First-principles data

| crystal | symmetry | functional | lowest energy change on exchanging the positions of two dissimilar atoms [eV] |
|---|---|---|---|
| Cu11Sb3 | Amm2 | r²SCAN | 0.59 |